Simulation summary

1. B2 HfCo (Pm3̄m): r2SCAN meta-GGA RMS Fermi velocity v_F,rms 5.97 10⁵ m/s, ħω_p,a 4.70 eV, b-axis plasma frequency 4.70 eV, c-axis plasma energy ħω_p 4.70 eV
2. Sc₅Se₂S₆ (P4₃32): r²SCAN+rVV10 mass density 3.37 g/cc, energy relative to competing phases 93 meV/atom, cohesive energy 5.45 eV per atom, Fermi-level density of states 0.49 per eV per atom
3. Tb₄O₄(O₂)Cl₂ (C2/m): HSE06 hybrid DFT (remark: 4f levels left out) calculated band gap E_g 5.52 eV
4. brannerite-type MgV₂O₆: r2SCAN meta-GGA formation energy from the elements -2.66 eV per atom; vs expt.: formation enthalpy = -2202 kJ/mol (298 K)